Calculated properties

GGA-PBEsol gives Ba6Ni2S3O5 (space group C2) (remark: doubtful: the cell and its end members may not have kept one structure) an energy relative to the composition-weighted average of Ba3NiO4 and Ba3NiS4 in their R-3c forms of 85.93 meV atom⁻¹.